Computed values

| crystal | symmetry | system | method | result |
|---|---|---|---|---|
| Cu-Ru-Al compound CuRuAl2 | P4/mmm, #123 | 1 + 1 superlattice | PBEsol+DMFT | largest lasting moment of a d shell in the paramagnet 0.048 μB; largest instantaneous moment of a d shell 1.345 μB; mass enhancement of the quasiparticles 1.056 |
| MnCuCo4Sn2 | P4/mmm | 1 + 1 superlattice | BLYP | calculated band gap 0.00 eV |